Calculated properties

Compound  Space group  Case  Method  Remark  Result
BaSrZr2O6  Fm-3m, no. 225  under biaxial strain of +1.6% in the (111) plane  DFT (PBEsol)  -  strain energy per atom 6.330 meV atom⁻¹; half-trace of the in-plane stress tensor (compression negative) 4.549 GPa
MgGeO3  C2/m  -1.5% biaxial strain in the (001) plane  DFT (PBEsol)  -  strain energy per atom 3.238 meV atom⁻¹; half-trace of the in-plane stress tensor (compression negative) -3.309 GPa
ZrSiC2  R3m, no. 160  uniaxial [0001] strain of +2.25%  PET-MAD-S 1.6+D3(BJ) (machine-learned potential)  -  strain energy per atom 6.102 meV atom⁻¹; uniaxial stress σ (positive in tension) 6.650 GPa
HfTe2  -  atomically thin sheet, isotropic in-plane strain of +3%  PW91  -  strain energy per atom 12.98 meV atom⁻¹; average in-plane stress σ2D (+ tensile, − compressive) 1.548 N/m
Ge2SbGaTe5  P3m1, no. 156  under biaxial strain of +1.5% in the (0001) plane  rev-vdW-DF2  -  strain energy per atom 2.275 meV atom⁻¹; half-trace of the in-plane stress tensor (compression negative) 0.947 GPa
NaLi2H3  P-3m1, no. 164  uniaxially strained by +2% along [11-20], zero transverse strain  MACE-MPA-0 (machine-learned potential)  -  strain energy per atom 0.951 meV atom⁻¹; uniaxial stress σ (positive in tension) 1.509 GPa
ZrSi2O6  C222, no. 21  +4.5% [001]/[100] shear strain  rigid-ion Morse (force field)  -  strain energy per atom 0.980 meV atom⁻¹; shear stress component 0.487 GPa
FePt3  P4/mmm  +0.5% biaxial strain in the (001) plane  EAM (force field)  -  strain energy per atom 0.562 meV atom⁻¹; half-trace of the in-plane stress tensor (compression negative) 1.289 GPa
RuGe  Pm-3m, no. 221  uniaxial [001] strain of -1.2%  DFT (PBEsol)  -  strain energy per atom 2.373 meV atom⁻¹; uniaxial stress σ (positive in tension) -4.654 GPa
W2MoSi6  Fmmm, no. 69  uniaxially strained by +1.5% along [001], zero transverse strain  MACE-MPA-0 (machine-learned potential)  -  strain energy per atom 5.493 meV atom⁻¹; uniaxial stress σ (positive in tension) 8.558 GPa
calcite-type GaBO3  -  under biaxial strain of +2.4% in the (0001) plane  r2SCAN meta-GGA  doubtful: two programs disagree under PBEsol  strain energy per atom 15.51 meV atom⁻¹
half-Heusler LiMgP  F-43m, no. 216  uniaxial [110] strain of +1%  r2SCAN meta-GGA  -  strain energy per atom 0.608 meV atom⁻¹; uniaxial stress σ (positive in tension) 1.097 GPa